Computed values

We ran r²SCAN on FePt6Zn (space group P4/mmm) and found that its ΔHf is -0.34 eV/atom.

When Zr3Co2 (space group C2/m) is calculated with r²SCAN, the ΔHf is -0.19 eV/atom.

When TiGeO4 (space group Cmmm) is calculated with r²SCAN, the ΔHf is -2.52 eV/atom.

We ran r²SCAN on LaNiIrO6 (space group P312) and found that its ΔHf is -1.69 eV/atom.

When ScV2O4 (space group I4_1/amd) is calculated with r2SCAN+U, the ΔHf is -2.90 eV/atom.

We ran r²SCAN on Y4AuGa12 (space group Im-3m) and found that its ΔHf is -0.59 eV/atom.

When NaBa3SbO6 (space group R-3c) is calculated with r²SCAN, the ΔHf is -2.52 eV/atom.

We ran r²SCAN on Ba3In2O6 (space group I4/mmm) and found that its ΔHf is -2.41 eV/atom.

Experiment gives Cu3Al (phase not stated) a formation enthalpy of -16.8 kcal/mol (298 K). When D0a Cu3Al is calculated with revTPSS, the ΔHf is -0.20 eV/atom.

We ran r²SCAN on CdGa2GeN4 (space group I-42m) and found that its ΔHf is -0.33 eV/atom.

We ran r²SCAN on Zr6Ni2N (space group C2/m) and found that its ΔHf is -0.67 eV/atom.

We ran vdW-DF-cx on Hf2Te3 (space group R-3) and found that its ΔHf is -0.77 eV/atom.

We ran r²SCAN on Al4GeO8 (space group C2/m) and found that its ΔHf is -2.96 eV/atom.

We ran r²SCAN on LiBaN (space group P4_2/mmc) and found that its ΔHf is -0.49 eV/atom.

We ran r²SCAN on Al4SiC4 (space group Pnma) (non-spin-polarized) and found that its ΔHf is -0.20 eV/atom.

We ran r²SCAN on LaRhGe2 (space group Cmcm) and found that its ΔHf is -0.93 eV/atom.